Computed values

Task: estimate the HSE06-D3(BJ) on r2SCAN+rVV10 geometries result for one HF molecule on free-standing monolayer h-BN with a 13-atom hole (the three rings about one B) whose 9 rim atoms each carry one H (remark: r2SCAN+rVV10 missed its lab check on the few such cases measured; partly strain, at r2SCAN+rVV10's lattice constant; only a gas that has settled in a well meets a barrier).
Answer: energy at the top of the permeation barrier, measured from the gas-phase level -0.106 eV

Task: estimate the RPBE-D3(0) on r2SCAN+rVV10 geometries result for one Ne atom on free-standing graphene with a trivacancy (remark: r2SCAN+rVV10 missed its lab check on the few such cases measured; partly strain, at r2SCAN+rVV10's lattice constant).
Answer: energy at the top of the permeation barrier, measured from the gas-phase level 3.18 eV